Calculated properties

Calculations on RuRhSb2 (Pmc21) with r²SCAN+rVV10 yield a magnetic moment per atom of 0.00 μ_B/atom.
Calculations on the holmium ruthenium phosphide HoRu2P2 (I4/mmm) with r²SCAN (remark: 4f moments left out) yield a magnetic moment per atom of 0.00 μ_B/atom.
Calculations on the potassium lead fluoride K2PbF6 (P-31c) with GGA-PBEsol yield a magnetic moment per atom of 0.00 μ_B/atom.
With r²SCAN, we obtain for the sodium indium hydride Na4In2H (Cmmm) a magnetic moment per atom of 0.00 μ_B/atom.
Calculations on NaGe3P3 (Pmc21) with r²SCAN yield a magnetic moment per atom of 0.00 μ_B/atom.
Calculations on YAsS (Pnma) with r²SCAN+rVV10 yield a magnetic moment per atom of 0.00 μ_B/atom.
With r²SCAN+rVV10, we obtain for RbB2F7 (Pc) a magnetic moment per atom of 0.00 μ_B/atom.
With HSE, we obtain for Ga12P10Se2S (P21) a magnetic moment per atom of 0.00 μ_B/atom.
With r²SCAN+D4, we obtain for IrTe6Br3 (R-3c) a magnetic moment per atom of 0.00 μ_B/atom.
With r²SCAN, we obtain for AlPaMoO7 (R3m) a magnetic moment per atom of 0.00 μ_B/atom.
Calculations on TiOCl2 (Imm2) with r²SCAN+D4 yield a magnetic moment per atom of 0.00 μ_B/atom.
Calculations on the calcium yttrium selenide CaYSe2 (P4/mmm) with r²SCAN yield a magnetic moment per atom of 0.00 μ_B/atom.
With r²SCAN, we obtain for NaAlSeS (Pna21) a magnetic moment per atom of 0.00 μ_B/atom.
Calculations on SrSi(PO4)2 (P-3) with r²SCAN yield a magnetic moment per atom of 0.00 μ_B/atom.
With r²SCAN, we obtain for SrPo2 (I4/mcm) a magnetic moment per atom of 0.00 μ_B/atom.
Calculations on Hf2IrCuSn2 intermetallic (I-42d) with r²SCAN yield a magnetic moment per atom of 0.00 μ_B/atom.
With r²SCAN, we obtain for MgZn intermetallic (Fd-3m) a magnetic moment per atom of 0.00 μ_B/atom.
With r²SCAN, we obtain for the thorium platinum silicide ThPt2Si2 (P4/nmm) a magnetic moment per atom of 0.00 μ_B/atom.
Calculations on CsMo2SbO8 (Pccm) with r²SCAN yield a magnetic moment per atom of 0.00 μ_B/atom.
With r²SCAN+rVV10, we obtain for BaHg2Tl7 intermetallic (P4/mmm) a magnetic moment per atom of 0.00 μ_B/atom.
Calculations on La3MgGa3Si2O14 (P321) with GGA-PBEsol yield a magnetic moment per atom of 0.00 μ_B/atom.
Calculations on KCrSnSe4 (Pm) with r²SCAN+rVV10 yield a magnetic moment per atom of 0.00 μ_B/atom.
With r²SCAN, we obtain for K3Au3P2 (R-3m) a magnetic moment per atom of 0.00 μ_B/atom.
With r²SCAN, we obtain for LiRh6Si4 (P-6m2) a magnetic moment per atom of 0.00 μ_B/atom.
With r²SCAN, we obtain for the lithium radium chloride LiRaCl3 (R-3c) a magnetic moment per atom of 0.00 μ_B/atom.
Calculations on Ac2ThO4Te (P4/mmm) with r²SCAN yield a magnetic moment per atom of 0.00 μ_B/atom.
Calculations on the osmium aluminum silicide Os2AlSi (P21) with r²SCAN yield a magnetic moment per atom of 0.00 μ_B/atom.
With r²SCAN, we obtain for KNa2B3O6 (P1) a magnetic moment per atom of 0.00 μ_B/atom.
Calculations on the magnesium tin telluride MgSn3Te4 (Pm-3m) with r²SCAN yield a magnetic moment per atom of 0.00 μ_B/atom.
With r²SCAN, we obtain for Ba8Pd3 intermetallic (R-3) a magnetic moment per atom of 0.00 μ_B/atom.
With HSE, we obtain for the strontium gallium iodide SrGaI5 (I-4) a magnetic moment per atom of 0.00 μ_B/atom.
Calculations on perovskite HoScO3 with r²SCAN (remark: 4f moments left out) yield a magnetic moment per atom of 0.00 μ_B/atom.